DFT results

According to r2SCAN meta-GGA, a neutral La vacancy defect (v(La)) in tetragonal intermetallic La2CuGa4Al3 in P-4m2 (30-atom simulation cell) has an average outward breathing displacement of the defect's nearest neighbours of -0.025 Å and a max. displacement of host atoms of 0.123 Å.

According to DFT (PBEsol), tetragonal Be1 Cd1 P4 Si2 in I-4 has a formation energy per atom of -0.25 eV per atom.

At the HSE03 level, rhombohedral magnesium cobalt oxide MgCoO3(0001) in R-3 (13.5 Å thick layer) shows a net magnetization of 0.20 Bohr magnetons per atom.

According to r2SCAN meta-GGA, Nb substituting for Mo (Nb(Mo)) in orthorhombic intermetallic MoRu5 in Amm2 (1 out of 6) has a substitutional energy of -0.21 eV.

According to r2SCAN meta-GGA, a (100) slab of orthorhombic ditantalum silicide (Ta2Si) in Pnma (16.8 Å thick layer) has an average DOS within approximately ±0.2 eV of the Fermi level of 0.493 states/eV per atom.

According to PBEsol+D3(BJ), a neutral H interstitial defect (H(i)) in rhombohedral As2 B5 P2 Sb1 in R3m (30-atom supercell, referenced to the pure elements) (remark: doubtful: it includes the strain energy of another functional's geometry) has a formation energy E_f of 1.32 eV.

According to r2SCAN meta-GGA, monoclinic intermetallic NiSn6Bi(110) in C2/m (10.3 Å thick layer) has a mean NN distance of 2.644 Å, a film thickness (nucleus to nucleus) of 8.846 Å and a shortest nearest-neighbor distance of 2.434 Å.

At the HSE06 hybrid DFT level, monoclinic manganese iron sulfide MnFeS3(010) in P2_1/m (11.3 Å thick layer) (remark: doubtful: it includes the strain energy of another functional's geometry) shows a surface energy σ of 0.79 J/m2.